1. Pr3PtI3 [I4132]: r2SCAN+rVV10 ΔH_f -1.43 eV atom⁻¹
2. CeLa3Rb4Se8 [#166]: r2SCAN+rVV10 ΔH_f -2.07 eV atom⁻¹
3. InAuZr4C2 [#187]: r2SCAN ΔH_f -0.79 eV atom⁻¹
4. TaUNa2O6 [#99]: r2SCAN+U ΔH_f -2.98 eV atom⁻¹
5. Mg3FePd12 [P4/mmm]: r2SCAN ΔH_f -0.38 eV atom⁻¹
6. GaPt2CeSi [#129]: r2SCAN ΔH_f -1.13 eV atom⁻¹
7. CrLa2O6 [#15]: r2SCAN ΔH_f -3.04 eV atom⁻¹
8. In2ZnIr [#194]: r2SCAN ΔH_f -0.24 eV atom⁻¹
9. Ru2Fr3O8 [#166]: r2SCAN ΔH_f -1.36 eV atom⁻¹
10. SnLa8Sb5 [#82]: r2SCAN+rVV10 ΔH_f -1.27 eV atom⁻¹
11. Ni2CeSrP2 [#164]: r2SCAN ΔH_f -1.13 eV atom⁻¹
12. MoGe2 [#180]: r2SCAN ΔH_f -0.05 eV atom⁻¹